First-principles data

hexagonal Ca2 Ir1 O4 [P$\bar{6}$2m], (10$\bar{1}$0) surface plane
functional: r²SCAN
work function Φ: 4.23 eV

L12 MgAg3 [Pm-3m], (111) surface
functional: r²SCAN
work function Φ: 4.29 eV

tetragonal In2 N1 Sr4 [I4$_{1}$/amd], (101) surface plane
functional: r²SCAN
work function Φ: 2.35 eV

hexagonal Ir3 Re1 [P6$_{3}$/mmc], (0001) surface plane
functional: r²SCAN
work function Φ: 5.48 eV

cubic Al2 Au1 Li1 [Fm$\bar{3}$m], (210) surface plane
functional: r²SCAN
work function Φ: 3.62 eV

TiInB [P-3m1], (0001) surface
functional: r²SCAN
work function Φ: 3.57 eV

tetragonal As2 Pd2 Sr1 [I4/mmm], (103) surface plane
functional: GGA-PBEsol
work function Φ: 3.82 eV

monoclinic Fe3 Se4 [C2/m], (101) surface plane
functional: r²SCAN
work function Φ: 5.18 eV

orthorhombic Ru1 Si2 Y1 [Cmcm], (010) surface plane
functional: r²SCAN
work function Φ: 4.62 eV

FeB-type LaSi [Pnma], (211) surface plane
functional: r2SCAN+rVV10
work function Φ: 2.93 eV

rhombohedral La7 N14 Y1 Zr6 [R$\bar{3}$], (3$\bar{1}$$\bar{2}$4) surface plane
functional: r²SCAN
work function Φ: 1.55 eV

Y3InS [Pnma], (103) surface
functional: r2SCAN+rVV10
work function Φ: 3.23 eV